First-principles data

Calculations on C on O's site near the interface of amorphous Al2O3 on β-Ga2O3(-201) (3.4 Å on the β-Ga$_2$O$_3$ side of interface 1) with DFT-HSE06 (remark: one site in one model; a metastable level; includes a wider rearrangement of the stack; an unsure charge correction; this method missed its lab check) yield a (+3/+2) CTL referenced to the VBM of β-Ga$_2$O$_3$ of 2.61 eV.